DFT results

Task: estimate the HSE result for AgAlP2Se3S3 (P-3).
Answer: magnetic moment 0.0 μB per atom

Q: What does r²SCAN give for orthorhombic La₃IrO₇ (Cmcm, orthorhombic)?
A: The magnetic moment is 0.0 μB per atom.

Q: What does HSEsol give for cubic germanium telluride?
A: The magnetic moment is 0.0 μB per atom.

Q: What does r2SCAN+rVV10 give for trigonal PS₂ (P-3m1, trigonal)?
A: The magnetic moment is 0.0 μB per atom.

Q: What does r²SCAN give for monoclinic silicon nitride (C2/m, monoclinic)?
A: The magnetic moment is 0.0 μB per atom.

Q: What does r2SCAN+rVV10 give for monoclinic Ge₄Te₃Se (Pm, monoclinic)?
A: The magnetic moment is 0.0 μB per atom.

Task: estimate the r2SCAN+U result for triclinic Fe₂Pt₂O₇ (P-1, triclinic).
Answer: magnetic moment 0.0 μB per atom

Task: estimate the r²SCAN result for tetragonal Mg₃Ta₂W₃Au₄ (P4/mmm, tetragonal).
Answer: magnetic moment 0.0 μB per atom